[r²SCAN] SiO2 on Si(001) under 1.5% biaxial tension, Si dangling bond (backed by three Si, a model of the Pb1 centre) near the interface, 1.1 Å into the Si from interface 1, Fermi level at the VBM of Si, against H2 molecules (remark: one site in one model; not checked against measurements): formation energy in charge state +1, referenced to the H-passivated site = 1.26 eV, formation energy in charge state 0, referenced to the H-passivated site = 1.02 eV, formation energy in charge state -1, referenced to the H-passivated site = 1.80 eV